rutile GeO2 (P42/mnm) with Hf on 2.08% of the Ge sites (7.5×10²⁰ cm⁻³) (periodic array of neutral dopants, at the undoped r2SCAN lattice, site symmetry mmm) was studied in DFT-r2SCAN (remark: not checked against measurements), where its mean NN distance d$_{NN}$ of Hf equals 2.019 Å, its shift of Hf away from its nominal lattice site equals 0.00 Å and its average first-shell distance around the replaced atom in the undoped lattice equals 1.888 Å.